First-principles data

With r2SCAN, with faces that a learned potential relaxed and DFT didn't, we obtain for CaNb4O11 [P6322] an E_form of a 5 nm particle from MLFF-relaxed slabs not re-relaxed in DFT of -2.913 eV per atom.

With r2SCAN, with faces that a learned potential relaxed and DFT didn't, we obtain for PbS [P-6m2, #187] an E_form of a 5 nm particle from MLFF-relaxed slabs not re-relaxed in DFT of -0.523 eV per atom.

With r2SCAN+rVV10, with faces that a learned potential relaxed and DFT didn't, we obtain for Cs2Sc6S9 [P-31m] (face: (2 -1 4)) an E_form of a 5 nm particle from MLFF-relaxed slabs not re-relaxed in DFT of -2.000 eV per atom.

Calculations on Bi4InTi3Cs [P6/mmm, #191] with r2SCAN+rVV10, with faces that a learned potential relaxed and DFT didn't yield an E_form of a 5 nm particle from MLFF-relaxed slabs not re-relaxed in DFT of -0.195 eV per atom.

With r2SCAN, with faces that a learned potential relaxed and DFT didn't, we obtain for Zn2O4Se [P213, #198] an E_form of a 5 nm particle from MLFF-relaxed slabs not re-relaxed in DFT of -1.206 eV per atom.

With r2SCAN, with faces that a learned potential relaxed and DFT didn't, we obtain for TaTiC2 [R-3m, #166] an E_form of a 5 nm particle from MLFF-relaxed slabs not re-relaxed in DFT of -0.687 eV per atom.

With r2SCAN+rVV10, with faces that a learned potential relaxed and DFT didn't, we obtain for LiB [P63/mmc, #194] an E_form of a 5 nm particle from MLFF-relaxed slabs not re-relaxed in DFT of -0.107 eV per atom.

Calculations on InAuTe2 [I-42d, #122] (face: (0 0 1)) with r2SCAN+rVV10, with faces that a learned potential relaxed and DFT didn't yield an E_form of a 5 nm particle from MLFF-relaxed slabs not re-relaxed in DFT of -0.154 eV per atom.